DFT results

niobium monoarsenide (NbAs) [I41md] by HSE06 => theoretical ε(lowest unoccupied) − ε(highest occupied) 0.045 eV
rhombohedral lithium metaniobate [R3c], Ni_{Li}, 1-in-8 replacement by r²SCAN0 => theoretical ε(lowest unoccupied) − ε(highest occupied) 0.000 eV, cell spin magnetic moment 1 Bohr magnetons, largest atomic spin magnetic moment 1.732 Bohr magnetons
Ga5 In1 Sb6 [P1], neutral V_{Sb} (site 2 of 6), periodic cell with 24 atoms by r2SCAN => theoretical ε(lowest unoccupied) − ε(highest occupied) 0.000 eV
Bi2 Ga1 Sb1 Te6, P_{Te} (site 5 of 6) in a sheet, 1-in-12 replacement by optPBE-vdW => theoretical ε(lowest unoccupied) − ε(highest occupied) 0.000 eV
Al3 As1 Ga4 Sb6 [Cm] by PBEsol => theoretical ε(lowest unoccupied) − ε(highest occupied) 0.000 eV
Ag2 Fr2 Hf1 Se4 [C2], Pt_{Ag} (site 1 of 2), 1-in-8 replacement by HSE06 => theoretical ε(lowest unoccupied) − ε(highest occupied) 1.286 eV, cell spin magnetic moment 1 Bohr magnetons, largest atomic spin magnetic moment 0.500 Bohr magnetons
Cr1 Li2 Na1 O4 [I-42m] by M06-SX => theoretical ε(lowest unoccupied) − ε(highest occupied) 2.821 eV, largest atomic spin magnetic moment 1.032 Bohr magnetons
chalcopyrite silver gallium diselenide, Ir_{Ag}, 1-in-8 replacement by HSE06 => theoretical ε(lowest unoccupied) − ε(highest occupied) 0.000 eV
Ga1 In2 N3 [P31m] by LDA => theoretical ε(lowest unoccupied) − ε(highest occupied) 0.179 eV
Ga5 In3 Sb9 Ti1 [P1], small pair separation by PBEsol (remark: doubtful: the moment doesn't fit the electron count, so bands are partly filled on this k-mesh) => theoretical ε(lowest unoccupied) − ε(highest occupied) 0.000 eV, theoretical max. energy gap near EF 0.247 eV
Ba12 P1 Sr3 Te14 [Fmm2] by r²SCAN+D4 => theoretical ε(lowest unoccupied) − ε(highest occupied) 0.000 eV
tritin tetraoxide (Sn3O4) [P21/c], Ga_{Sn} (3-fold site), 1-in-12 replacement by rev-vdW-DF2 => theoretical ε(lowest unoccupied) − ε(highest occupied) 0.171 eV
tantalum tetratelluride (TaTe4) [C2/c], Al_{Ta}, 1-in-6 replacement by HSE06 => theoretical ε(lowest unoccupied) − ε(highest occupied) 0.000 eV
As5 Ga7 Sb2 [Imm2], neutral V_{As} (site 1 of 3), periodic cell with 28 atoms by r2SCAN => theoretical ε(lowest unoccupied) − ε(highest occupied) 0.000 eV
Ga6 In1 Sb7 [P1] by SOGGA => theoretical ε(lowest unoccupied) − ε(highest occupied) 0.000 eV
As1 S2 Sb2 [C2/m], Au_{Sb} (3-fold site), 1-in-12 replacement by HSE06+D3(BJ) => theoretical ε(lowest unoccupied) − ε(highest occupied) 0.322 eV